First-principles data

Within rVV10, the point defect O_F (site 1 of 2) in MoMgF6 in C2/m (sublattice concentration 1/24) is found to have a calculated maximum bandgap in the neighbourhood of the Fermi energy of 2.933 eV and a calculated occupied-unoccupied gap of 0.194 eV.
The point defect Ag_Al in gahnite (Al2ZnO4) (sublattice concentration 1/8) was studied in PBEsol (remark: doubtful: the moment doesn't fit the electron count, so bands are partly filled on this k-mesh), where its calculated maximum bandgap in the neighbourhood of the Fermi energy equals 1.621 eV and its calculated occupied-unoccupied gap equals 0.000 eV.